Crystal & Symmetry & Functional & Result \\
\hline
BeSnAs2 & R3m & GGA-PBE & cell length a 4.006 Å; c lattice constant 19.81 Å; crystal density 5.021 g/cc; nearest-neighbor distance averaged over all atoms 2.410 Å \\
Cu3Au-type NiPt$_3$ & - & GGA-PBEsol & elastic stiffness constant C$_{12}$ 223.4 GPa; elastic stiffness constant C$_{44}$ 120.1 GPa; maximum atom-resolved spin moment 0.643 Bohr magnetons; Voigt-Reuss-Hill Poisson ratio ν$_{VRH}$ 0.339; longitudinal acoustic velocity (polycrystalline average) 4.583 km s⁻¹; S-wave velocity of the polycrystalline material 2.260 km s⁻¹ \\